Simulation summary

| crystal | symmetry | case | functional | result |
|---|---|---|---|---|
| orthorhombic Al$_4$Pt$_3$Si$_4$ | Ibam | - | DFT-r2SCAN | v$_F$ (rms) 5.52 10⁵ m/s; plasma frequency along the a axis 3.96 eV; plasma frequency for light polarized along b 2.04 eV; plasma frequency along the c axis 3.09 eV |
| LiLaPt2O4 | P42/mmc | (100) surface | DFT-r2SCAN | ionization potential 1.49 eV |
| trigonal Zn$_2$CaN$_2$ | P$\bar{3}$m1 | - | r2SCAN with the gap of HSE06, with independent particles | film k at 193 nm 1.52; optical constant n of the film at a wavelength of 193 nm 2.20 |
| tetragonal BaMn$_2$VO$_8$As | I$\bar{4}$2d | - | r2SCAN+U | volumetric mass density 4.84 g/cm^3; signed distance to the hull of all other phases (positive above) -6 meV/atom |
| BaSr2Ge3O9 | P-1 | - | DFT-HSE06 | calculated electronic band gap 5.13 eV |
| rhombohedral KGeSb | R3m | temperature: 300, bands: hse06, carriers: electrons, doping: 19 | AMSET without the carriers' screening of phonons (r2SCAN's bands fitted to HSE06's, with spin-orbit coupling) | electron mobility at 300 K (AMSET) 309 cm² V⁻¹ s⁻¹; AMSET-calculated n-type mobility at 300 K along the axis with the second-highest mobility 405 cm² V⁻¹ s⁻¹; fraction of electron scattering due to polar phonons in the pure crystal at 300 K 89 %; electron POP scattering rate at 300 K (undoped crystal) 18.4 per ps; μ$_e$ (n = 10¹⁹ cm⁻³, 300 K, AMSET) 190 cm² V⁻¹ s⁻¹; n-type electrical conductivity from AMSET at a carrier density of 10¹⁹ cm⁻³ and T = 300 K 304 S/cm |
| hexagonal BeLiSb | P6$_3$mc | (11$\bar{2}$0) face | r2SCAN+rVV10 | γ$_{surf}$ 0.88 J/m² |
| VIrGe | F-43m | - | DFT-HSE06 | atomic volume 16.1 Å³/atom |
| orthorhombic ScOBr | Pmmn | - | r2SCAN+rVV10 | bulk modulus B 39 GPa |
| orthorhombic IrNiSi | Pnma | - | DFT-r2SCAN | formation energy per atom -0.55 eV per atom |
| V2B2N2(BF4)F3 | P312 | - | r2SCAN+U+rVV10 | volumetric mass density 2.72 g/cm^3; signed distance to the hull of all other phases (positive above) 33 meV/atom |
| monoclinic Bi$_4$La$_2$O$_9$ | C2 | - | DFT-r2SCAN | net spin moment 0.00 μ_B/atom |